Q: What does DFT (r2SCAN) give for Al3B5As8 (space group Cm, #8) (+2% (010) biaxial strain, out-of-plane dimension fixed)?
A: The calculated band gap is 0.00 eV.

Q: What does PET-MAD-S 1.6 (machine-learned potential) give for Sn3Sb5 (space group P4mm)?
A: The softest optical mode frequency at q = 0 (negative if unstable) is 48.17 cm⁻¹.

Task: estimate the PET-OMAD-S (machine-learned potential) result for Cd3SSeTe (space group P3m1) (remark: without LO-TO splitting).
Answer: top zone-centre optical mode 262 cm⁻¹

Task: estimate the DFT-PBE result for C14 Laves phase TaCo2 (magnetic moments reversed on every other (11-20) plane).
Answer: density 13.10 g/cc and mean nearest-neighbour distance 2.501 Å
In experiments on TaCo2 (α, MgZn2 type, P63/mmc), the density is 12.73 g/cm³ (X-ray density, X-ray diffraction).

Q: What does DFT-PBEsol give for TaNbWC3 (space group P3m1) (-1.5% uniaxial strain along [0001])?
A: The volume is 10.6 Å3/atom.

Task: estimate the DFT-PBE result for CoFeN2 (space group P-4m2) (+1.6% biaxial strain in the (001) plane).
Answer: D(E) averaged from about 0.2 eV below to about 0.2 eV above E_F 0.654 states/eV per atom, mean Fermi speed 3.302 10⁵ m/s, energy difference ΔE with respect to the unstrained lattice 4.314 meV/atom and mean in-plane stress σ_∥ (positive = tensile) 4.155 GPa

Q: What does PBE+D3(BJ) give for Bi2Sb2As3Br3 (space group Cm, #8) (uniaxially strained by -3.6% along [010], zero transverse strain)?
A: The D(E) averaged from about 0.2 eV below to about 0.2 eV above E_F is 0.274 states/eV per atom, the energy difference ΔE with respect to the unstrained lattice is 7.013 meV/atom and the σ_uniaxial (tensile > 0) is -2.175 GPa.

Q: What does PW91 give for Fe2Co2Pd3Ni (space group P2/m) (-0.8% biaxial strain in the (001) plane)?
A: The magnetic moment is 1.43 Bohr magnetons per atom.